monoclinic Bi3SbTe6 [Cm] was studied in vdW-DF2, where its mixing enthalpy with respect to P-3m1 Sb2Te3 and P-3m1 Bi2Te3 equals 0.502 meV per atom.